Calculated properties

Compound  Space group  Case  Method  Result
RhCo3  #221  point defect Cu_Rh, 1 out of 8  DFT (PBEsol)  unit-cell edge length a 3.561 Å; average distance from the impurity site to the 12 nearest atoms 2.489 Å; atomic volume change ΔΩ/Ω_0 -0.725 %
FeGe5N6O3  #1  pair arrangement: intermediate  hybrid DFT (HSE06)  unit-cell edge length a 7.631 Å; lattice parameter b 7.586 Å; length of lattice vector c 7.803 Å; d_min(Fe–Fe) 4.466 Å
CaWO4  #88  point defect Fe_W, 25% Fe-doped  hybrid DFT (HSE06)  unit-cell edge length a 5.215 Å; length of lattice vector c 11.50 Å; average distance from the impurity site to the 4 nearest atoms 1.633 Å; atomic volume change ΔΩ/Ω_0 -0.975 %
Y2PtIn  #123  -  DFT (r2SCAN)  unit-cell edge length a 3.519 Å; length of lattice vector c 7.729 Å; crystallographic density D_x 8.462 g cm⁻³; mean nearest-neighbour distance 3.083 Å; minimum distance between any two atoms 3.011 Å